First-principles data

maricite-type sodium iron phosphate by HSE06 hybrid DFT -> ion-clamped dielectric constant 2.86, refraction index 1.69, birefringence magnitude 0.023, reflectance in the transparent region below the gap 0.066, electronic polarizability 7.10 Å³ per formula unit [measured: refractive index 1.695 (maricite, at 589 nm)]
tetragonal AlAgGeS$_{4}$ (space group I$\bar{4}$, No. 82) by r2SCAN meta-GGA -> ion-clamped dielectric constant 5.28, ionic dielectric constant ε$_{ion}$ 2.54, refraction index 2.30, birefringence magnitude 0.004, reflectance in the transparent region below the gap 0.155, electronic polarizability 22.3 Å³ per formula unit
hexagonal Tl$_{3}$CO$_{3}$F (space group P6$_{3}$/m, No. 176) by HSE06 hybrid DFT -> ion-clamped dielectric constant 4.01, refraction index 2.00, birefringence magnitude 0.178, reflectance in the transparent region below the gap 0.111, electronic polarizability 17.6 Å³ per formula unit
La2OSeF2 (space group P63/m) by r2SCAN meta-GGA -> ion-clamped dielectric constant 4.42, ionic dielectric constant ε$_{ion}$ 11.1, refraction index 2.10, birefringence magnitude 0.164, reflectance in the transparent region below the gap 0.126, electronic polarizability 14.5 Å³ per formula unit